First-principles data

Crystal & Space group & System & Theory & Remark & Result \\
\hline
Ru(0001)-(2×2) with 0.25 ML of O in hcp sites & - & C atom (bonded to 3 H and Al; one of 2 alike) of intact adsorbed AlHMe2, adsorbed at a surface density of 0.99 × 10¹⁴ per cm² & PBEsol ΔSCF on r2SCAN+rVV10 geometries & not checked against measurements; partly dissociated, with a bond stretched by over 18%; at best metastable, as a reacted form is lower & core-level C 1s binding-energy shift (relative to C bonded to 3 H and Al in gaseous AlHMe2, after adding the adsorbate-free surface's work function) -1.77 eV \\
CH$_{3}$-functionalized a-SiO$_{2}$ with 4.1 Si-CH$_{3}$ sites per nm² & - & C atom (in a molecule with no bond to the surface; bonded to 3 F and C; one of 2 alike) of intact adsorbed hexafluoroacetylacetone (enol), adsorbed at a surface density of 0.69 × 10¹⁴ per cm² & r2SCAN ΔSCF on r2SCAN+rVV10 geometries & not checked against measurements; one small patch, and a learned potential made the glass; at best metastable, as a reacted form is lower & C 1s photoelectron binding-energy shift ΔE$_{b}$ measured from the C of a free hexafluoroacetylacetone (Hhfac) molecule that is bonded to 3 F and C at heavy-atom distances of 1.32, 1.34, 1.35 and 1.54 Å -1.17 eV; initial-state part of the C 1s shift (relative to C bonded to 3 F and C in gaseous Hhfac, 1.32, 1.34, 1.35 and 1.54 Å from its heavy neighbours) -0.39 eV; final-state (screening) part of the C 1s shift (relative to C bonded to 3 F and C in gaseous Hhfac, 1.32, 1.34, 1.35 and 1.54 Å from its heavy neighbours) -0.78 eV \\
Mo(110)-(2×1) with 0.5 ML of O in threefold hollow sites & - & C atom (in C8H10O2Ru; bonded to 2 H, C and Ru; one of 2 alike) of reacted tricarbonyl(2,3-dimethylbutadiene)ruthenium (split into C8H10O2Ru (on Mo and O) and CO (on Mo)), adsorbed at a surface density of 0.89 × 10¹⁴ per cm² & RPBE ΔSCF on r2SCAN+rVV10 geometries & not checked against measurements; other products may be lower & core-level C 1s binding-energy shift (relative to C bonded to 2 H, C and Ru in gaseous Ru(dmbd)(CO)3, after adding the adsorbate-free surface's work function) -0.97 eV \\
bare monoclinic HfO2(001) & - & C atom (bonded to 2 C and N) of intact adsorbed aniline, coverage 0.95 per nm² & PBEsol ΔSCF on r2SCAN+rVV10 geometries & not checked against measurements; the surface is metastable, as it has a lower form & binding-energy shift ΔE$_{b}$ of the C 1s photoemission peak from that of C bound to N and 2 C in gaseous benzenamine 0.12 eV \\
amorphous Al2O3 with 7.2 OH per nm² & - & C atom (in C2H2; bonded to H and C, and to Al of the surface) of reacted C2H2 (turned into C2H3O (with OH from the slab, on Al)), coverage 0.90 per nm² & HSE06 ΔSCF on r2SCAN+rVV10 geometries & not checked against measurements; one small patch, and a learned potential made the glass; the surface is metastable, as it has a lower form; other products may be lower & C 1s CLS vs. gaseous C$_{2}$H$_{2}$ (C site bonded to H and C) -3.22 eV \\
uncovered (111) face of CoSi$_{2}$ with a terminal silicon–cobalt–silicon trilayer & - & C atom (bonded to 3 H and Al; one of 2 alike) of intact adsorbed AlMe2(OiPr), adsorbed at a surface density of 0.91 × 10¹⁴ per cm² & r2SCAN ΔSCF on r2SCAN+rVV10 geometries & not checked against measurements; at best metastable, as a reacted form is lower & C 1s binding energy shift relative to C bonded to 3 H and Al in gas-phase dimethylaluminum isopropoxide, after adding the work function of the adsorbate-free surface -1.70 eV; initial-state part of the C 1s shift (relative to C bonded to 3 H and Al in gaseous AlMe2(OiPr), after adding the adsorbate-free surface's work function) 0.40 eV; final-state (screening) part of the C 1s shift (relative to C bonded to 3 H and Al in gaseous AlMe2(OiPr), after adding the adsorbate-free surface's work function) -2.10 eV \\
bare Ir(111) surface & - & C atom (bonded to 2 H and 2 C) of intact adsorbed EtCOOH, adsorbed at a surface density of 0.98 × 10¹⁴ per cm² & PBEsol ΔSCF on r2SCAN+rVV10 geometries & not checked against measurements; the hole is probably overscreened in this small cell; a charge-transfer final state, so the main line may lie higher & core-level C 1s binding-energy shift (relative to C bonded to 2 H and 2 C in gaseous EtCOOH, after adding the adsorbate-free surface's work function) -0.27 eV \\
monoclinic ZrO2 & P21/c & C on O's site next to Mg on Zr's site, charge +2, on the O site with 3 Zr at 2.05 to 2.16 Å, atom: C with 2 O at 1.31 to 1.34 Å, 1 Mg at 2.35 Å and 2 Zr at 2.43 to 2.65 Å, part of the defect & r2SCAN ΔSCF & such values missed their lab check; less sure, as charge may have moved towards the hole & C 1s core-level binding energy shift relative to interstitial C in charge state +4 -3.64 eV; final-state contribution to the C 1s core-level shift relative to interstitial C in charge state +4 -0.43 eV \\
p(2×2) asymmetric-dimer reconstruction of clean Si(100) & - & C atom (bonded to H, 2 C and Pt) of intact adsorbed Pt(MeCp)Me3, adsorbed at a surface density of 0.85 × 10¹⁴ per cm² & HSE06 ΔSCF on r2SCAN+rVV10 geometries & not checked against measurements; partly dissociated, with a bond stretched by over 18%; at best metastable, as a reacted form is lower; less sure, as electrons probably drifted into a level that the hole pulls down & core-level C 1s binding-energy shift (relative to C bonded to H, 2 C and Pt in gaseous Pt(MeCp)Me3, 1.41, 1.43 and 2.33 Å from its heavy neighbours) -0.86 eV \\
clean C54-TiSi$_{2}$(001) & - & C atom (bonded to O and 2 C, and to Si of the surface) of intact adsorbed acetone, adsorbed at a surface density of 0.64 × 10¹⁴ per cm² & PBEsol ΔSCF on r2SCAN+rVV10 geometries & not checked against measurements; the thin slab distorts; the surface is metastable, as it has a lower form & core-level C 1s binding-energy shift (relative to C bonded to O and 2 C in gaseous acetone, after adding the adsorbate-free surface's work function) -4.03 eV \\
bare RuAl(110) & - & C atom (bonded to 2 H and C, and to Ru of the surface) of intact adsorbed C2H4, coverage 1.00 per nm² & PBEsol ΔSCF on r2SCAN+rVV10 geometries & not checked against measurements & C 1s binding energy shift with respect to C bound to 2 H and another C in gaseous C$_{2}$H$_{4}$ (adsorbate-free surface's work function added) -2.47 eV \\
(0001) surface of β-Si$_{3}$N$_{4}$ with NH$_{2}$ and NH coverages of 6.0 and 6.0 nm⁻² & - & C atom (in C2H7GaN; bonded to 2 H, C and Ga) of the adsorbed product of the step N-GaEt2* + NH3 → N-GaEt(NH2)* + C2H6 (earlier: GaEt3 binds at N-H and loses Et as C2H6), adsorbed at a surface density of 0.67 × 10¹⁴ per cm² & HSE06 ΔSCF on r2SCAN+rVV10 geometries & not checked against measurements; the product may have lower forms & core-level C 1s binding-energy shift (relative to C bonded to 2 H, C and Ga in gaseous GaEt3) -1.55 eV \\
bare amorphous InGaZnO4 & - & C atom (in C5H5; bonded to H and 2 C; one of 4 alike) of reacted MgCp2 (split into C5H5Mg (on O and Zn) and C5H5 (on In)), coverage 0.86 per nm² & PBEsol ΔSCF on r2SCAN+rVV10 geometries & not checked against measurements; one small patch, and a learned potential made the glass; other products may be lower & C 1s binding energy minus that of C bonded to H, 2 C and Mg in gaseous MgCp2 -0.68 eV \\